BC15, 2D slab, short dopant–dopant distance by PBEsol => lattice constant a 9.944 angstrom, out-of-plane distance between the outermost atoms 0.000 angstrom, d_min(B–B) 1.576 angstrom
Al2SbAs (P-4m2) by r2SCAN => volume per atom 26 Å^3/atom
SnZnMg3SiO8 (R3m, No. 160) by r2SCAN => average electron effective mass 0.33 mₑ
AlB3N4 (P3m1, No. 156), (11-20) face, film thickness 6.8 Å by LAK => ionisation energy 5.6 eV
AlGa3P3As (Cm, No. 8), (010) face, film thickness 3.9 Å by LDA (remark: doubtful: it includes the strain energy of another functional's geometry) => surface energy per unit area 0.8 J m⁻²
Sn2Pt, thin (111)-oriented layer, around 11 Å in thickness by PBEsol => E_vac − EF 4.2 eV
GaAl2In3Se6 (Cm, No. 8) by PBE+D3(BJ) => harmonic average of the effective mass of holes over crystal directions 0.309 mₑ, Voigt–Reuss–Hill shear modulus 16.78 GPa, E_VRH 42.12 GPa, max. Γ phonon freq. (computed cell) 352.4 cm^-1, mixing energy relative to InGaSe2 and InAlSe2 in the Cm structure -9.061 meV atom⁻¹, Poisson's ratio (Voigt–Reuss–Hill average) 0.255
NbMnLiO4 (P4322, No. 95), neutral Li-on-Mn antisite, 28-atom cell, μi = μi(pure element) by r2SCAN (remark: doubtful: it includes the strain energy of another functional's geometry) => E_form -0.1 eV
ordered Mg0.25Zn0.75O (P3m1, No. 156), (11-20) face, film thickness 4.9 Å by PBE+D3(BJ) => EA 3.6 eV
TiSi5C6 (P3m1, No. 156), neutral interstitial H, 48-atom host supercell by PBEsol => maximum displacement of a host atom from its unrelaxed position 0.146 angstrom
ThCd2, (11-20) film, about 8 Å thick, with La for the outermost Th by PBEsol => E_vac − EF 3.7 eV
WN2 (P-6m2, No. 187) by r2SCAN => lattice constant a 2.910 angstrom, cell parameter along the c axis 3.893 angstrom, density ρ 12.32 g/cm3, average nearest-neighbor distance ⟨dNN⟩ 1.640 angstrom, smallest interatomic separation 1.417 angstrom; vs observed: WN2 (hexagonal): density = 7700 kg/m³